r2SCAN+rVV10 run on Zn7P10 [Fdd2] finished: crystallographic density Dx = 4.22 g/cc, energy above the convex hull of competing phases = 60 meV atom⁻¹, cohesive energy (E_coh) = 3.02 eV per atom
r2SCAN+D4 run on AuGeSe [Pbcn] finished: crystallographic density Dx = 8.31 g/cc, energy above the convex hull of competing phases = -38 meV atom⁻¹
r2SCAN+D4 run on GeSiSe3 [P2_1/c] finished: crystallographic density Dx = 4.12 g/cc, energy above the convex hull of competing phases = 34 meV atom⁻¹
r2SCAN run on MgGaAlO4 [Imma] finished: crystallographic density Dx = 4.55 g/cc, energy above the convex hull of competing phases = 18 meV atom⁻¹, cohesive energy (E_coh) = 5.61 eV per atom
r2SCAN+rVV10 run on LiMoS2 [P-1] finished: crystallographic density Dx = 4.55 g/cc, energy above the convex hull of competing phases = 3 meV atom⁻¹, cohesive energy (E_coh) = 4.60 eV per atom
r2SCAN run on Dy3Lu2Se7 [C2/m] finished: crystallographic density Dx = 7.66 g/cc, energy above the convex hull of competing phases = 24 meV atom⁻¹, DOS at EF = 0.12 per eV per atom
r2SCAN run on NaInTe2 [Ibam] finished: crystallographic density Dx = 5.07 g/cc, cohesive energy (E_coh) = 2.75 eV per atom
r2SCAN+D4 run on As8Se3 [R-3m] finished: crystallographic density Dx = 5.53 g/cc, energy above the convex hull of competing phases = 25 meV atom⁻¹, DOS at EF = 0.09 per eV per atom
r2SCAN run on CePd5As [R-3] finished: crystallographic density Dx = 10.13 g/cc, energy above the convex hull of competing phases = 15 meV atom⁻¹, cohesive energy (E_coh) = 4.56 eV per atom, DOS at EF = 0.48 per eV per atom
r2SCAN+rVV10 run on SrInBi [Pnma] finished: crystallographic density Dx = 6.57 g/cc, energy above the convex hull of competing phases = 15 meV atom⁻¹, cohesive energy (E_coh) = 3.10 eV per atom, DOS at EF = 0.16 per eV per atom
r2SCAN run on LiNiSb [F-43m] finished: crystallographic density Dx = 6.15 g/cc, energy above the convex hull of competing phases = 83 meV atom⁻¹, cohesive energy (E_coh) = 3.27 eV per atom, DOS at EF = 0.55 per eV per atom
r2SCAN+U run on Ca2CoWO6 [P2_1/c] finished: crystallographic density Dx = 5.97 g/cc, energy above the convex hull of competing phases = -11 meV atom⁻¹